Calculated properties

* Ba2LaTaO6 (barium lanthanum tantalum oxide) [#148]: vdW-DF2 E_f -3.52 eV per atom
* La2Rh4NiPdB2 [#139], uniaxially strained by +1.5% along [001]: r2SCAN length of lattice vector a 6.011 Å, lattice constant c 8.526 Å, calculated density 9.446 g/cm3, nearest-neighbor distance averaged over all atoms 2.284 Å, shortest Ni nearest-neighbour distance 2.030 Å, distance from nickel to the furthest atom in its first coordination sphere 2.030 Å
* KLi2PO3S [Cm]: r2SCAN mean bond length between the Li site and its 3 nearest neighbours 2.178 Å
* VMo3Ru4 intermetallic [#187]: HISS theoretical E_gap 0.00 eV
* TiZr3Ga2 intermetallic [#42], same cell size and shape as HfZr3Ga2: LDA density of electronic states g(E) within roughly 0.2 eV on either side of the Fermi level 1.163 states/eV per atom
* BeAgAuGeS4 [#82]: PBEsol theoretical E_gap 0.27 eV
* Ba2Ag2S2Se [#12], +3% isotropic strain within the (001) plane: DSH theoretical direct band gap 2.591 eV
* CsGeAs [#156]: PBEsol E_f -0.28 eV per atom
* MgCdHgTe3 [Cm]: r2SCAN volume 34.8 Å3/atom
* Zn2SSe [#156], uniaxially strained by +1.5% along [0001]: MACE-MPA-0 (machine-learned potential) strain energy per atom 1.650 meV per atom, stress along the uniaxial loading direction (positive for tension) 1.597 GPa
* BaSrAg2PAs [#44]: r2SCAN E_f -0.90 eV per atom
* Rb3TeH [#221], same cell size and shape as K3TeH: HSE06 nearest-neighbor distance averaged over all atoms 2.902 Å, mean bond length between the Rb site and its 2 nearest neighbours 2.680 Å
* Pt3CdO6 [Cmmm]: PET-OMat-S+D3(BJ) (machine-learned potential) volume 11.9 Å3/atom
* Zn2In intermetallic [#63]: HSE06 theoretical E_gap 0.00 eV
* RbPtO6I [#149]: HSE06 theoretical direct band gap 3.880 eV
* Ta2WVC2 (tantalum tungsten vanadium carbide) [#6]: HISS theoretical E_gap 0.00 eV
* CaCd2Ag2 [I4/mmm]: PET-OMat-S (machine-learned potential) volume 24.1 Å3/atom
* Ca2SeH2 [#164]: PBEsol static k value 10.3
* LaCu2Zn2 intermetallic [#139]: PBEsol density of electronic states g(E) within roughly 0.2 eV on either side of the Fermi level 0.659 states/eV per atom, Voigt–Reuss–Hill shear modulus 21.00 GPa, E_Hill 58.81 GPa, c11 121.8 GPa, c12 84.60 GPa, c13 92.18 GPa
* In3Pb [Pm-3m]: r2SCAN (remark: doubtful) density of electronic states g(E) within roughly 0.2 eV on either side of the Fermi level 0.382 states/eV per atom, ⟨vF⟩ 10.64 10⁵ m/s
* WRuCoNi [Pmmm], +3% biaxial strain in the (001) plane, other dimensions held: r²SCAN+rVV10 net spin moment 0.34 μ_B/atom
* LaSc5O9 [Cm], -2.4% uniaxial strain along [010]: r2SCAN strain energy per atom 5.073 meV per atom, stress along the uniaxial loading direction (positive for tension) -5.758 GPa
* Ca4Au4AsP3 [Imm2]: HSEsol+SOC theoretical E_gap 0.00 eV
* GaBNP [#156], -3.6% isotropic strain within the (0001) plane: WC electron band mass 0.24 m₀